Simulation summary

HSE06 hybrid DFT run on Cu3VTe3Se (R3m) finished: magnetic moment per atom = 0.0 μB per atom
r2SCAN meta-GGA run on Ag2 Ge1 Hg1 S2 Te2 (No. 5) finished: volume = 27 Å³ per atom
r2SCAN+rVV10 run on O4 Sc2 Y1 (131) (No. 63) finished: surface formation energy = 1.5 J/m²
r2SCAN+rVV10 run on Ca(OH)Cl (calcium hydroxide chloride) (No. 186) finished: modulus of rigidity (G) = 23 GPa, Young's modulus = 61 GPa
r2SCAN meta-GGA run on S4 Sc5 Sn1 (No. 12) finished: ρ = 4.09 g/cm³, E_compound − E_competing phases = 82 meV/atom, E_coh = 5.29 eV per atom, DOS(E_F) = 0.47 per eV per atom
r2SCAN meta-GGA run on Fe4 Mg1 Nb1 (No. 216) finished: elongation of the Wulff shape = 1, Wulff shape flatness = 1, area-weighted mean surface energy from the Wulff construction = 2.19 J/m², energy of formation for a particle 5 nanometres in size = 0.251 eV per atom, sphericity of the equilibrium crystal shape = 0.97
r2SCAN+rVV10 run on Ni2Zn3Ge (Fd-3m) finished: elongation of the Wulff shape = 1, Wulff shape flatness = 1, area-weighted mean surface energy from the Wulff construction = 1.618 J/m², energy of formation for a particle 5 nanometres in size = -0.061 eV per atom, sphericity of the equilibrium crystal shape = 0.98
r2SCAN meta-GGA run on Ta2NbC3 (P63/mmc) finished: K_0 = 328 GPa
r2SCAN+U run on La2 Ni2 O5 (No. 15) finished: volume = 13 Å³ per atom
r2SCAN meta-GGA run on Au1 P27 Zr26 (No. 225) finished: enthalpy of formation = -1.4 eV per atom
r2SCAN meta-GGA run on Ba2 O5 Zr2 (No. 123) finished: K_0 = 117 GPa
r2SCAN meta-GGA run on Tc4 Ti3 U1 (110) (No. 47) finished: surface formation energy = 2.4 J/m²
the study of a defect (r2SCAN, against HSE06's band edges) run on O16 P3 V1 Zn6 (No. 1), osmium on the vanadium site (Os_{V}) finished: energy of formation of the defect with the Fermi energy at the gap centre, in the growth limit that favours it = 1.97 eV
r2SCAN+U run on vanadium(IV) oxide(M1) finished: enthalpy of formation = -2.5 eV per atom [lab value: formation enthalpy -718 kJ/mol (monoclinic, 298 K)]
r2SCAN meta-GGA run on Ga2 O6 Sr3 (No. 12) finished: volume = 14 Å³ per atom
the study of adsorption in HSE06+D4 (starting from r2SCAN's structures) run on As1 P1 Sn1 Zn1 (010) (No. 9), slab: large finished: CO adsorption energy (HSE06+D4) = -0.73 eV